DFT results

(100) face of Cu2O with 5.6 bridging OH groups per square nanometer, as a model of natively oxidized copper, against amorphous SiO2 with 4.1 OH groups per square nanometer, initial uptake of RuO4 with no inhibitor, precursor at 10 Pa
functional: transition-state theory on rev-vdW-DF2//r²SCAN+rVV10 (no better than guessing on published processes)
remark: this method missed its lab check on sticking probabilities; first steps on ideal surfaces, not a film's selectivity; one patch of a glass that a learned potential made; the limits are for a further step that takes 1 s or no time; the slab has a lower form; this approach missed its lab check on selectivity; uptake on oxidised Cu may be too high
lower limit of the base-10 logarithm of the rate of uptake on oxidised Cu relative to that on SiO2 at 150 °C: 12.2
lower limit of the base-10 logarithm of the rate of uptake on oxidised Cu relative to that on SiO2 at 250 °C: 3.5
lower limit of the base-10 logarithm of the rate of uptake on oxidised Cu relative to that on SiO2 at 350 °C: 0.8
upper limit of lg(R_Cu,ox/R_SiO2) at T = 150 °C: 24.7
upper limit of lg(R_Cu,ox/R_SiO2) at T = 250 °C: 23.1
upper limit of lg(R_Cu,ox/R_SiO2) at T = 350 °C: 21.9